Simulation summary

According to r²SCAN, Ni5Rh2Cu2 (C2/m) has a formation energy of 0.04 eV/atom. At the r2SCAN+rVV10 level, Ba2SrUAs4 (P2/m) shows a formation energy of -1.18 eV/atom. At the r2SCAN+rVV10 level, C32H28Br2CuN4 (P-1) shows a formation energy of -0.04 eV/atom. At the r²SCAN level, ZrTi2Pd3 (P4/mmm) shows a formation energy of -0.54 eV/atom.